First-principles data

formula & space group & theory & D(E_F) [per eV per atom] \\
\hline
Ba5Pd2Zn5 & C2/m & r2SCAN meta-GGA & 0.69 \\
Y4Pd12Zn & Im-3m & r2SCAN meta-GGA & 0.14 \\
TmMgGa & P-62m & r2SCAN meta-GGA & 0.11 \\
Sm3Tl5 & Cmcm & r2SCAN meta-GGA & 0.50 \\